Computed values

O vacancy near the amorphous Al2O3/amorphous SiO2 interface, d = 5.2 Å from interface 1 into a-Al2O3, local coordination 4 × Al
functional: DFT (r2SCAN)
remark: one site in one model; a metastable level in HSE06; includes a wider rearrangement of the stack; not converged with the cell's size; the same calculation in HSE06 missed its lab check
thermodynamic charge-state transition energy (+1/0) measured from the valence band top of amorphous Al2O3: 3.14 eV